Crystal; Space group; Theory; Remark; Excess enthalpy over a mechanical mixture of P3m1 BaGaBi and P3m1 BaInBi [meV per atom]
Ba-In-Ga-Bi compound Ba₂InGaBi₂; Pm; LAK; doubtful: it includes the strain energy of another functional's geometry; 7.314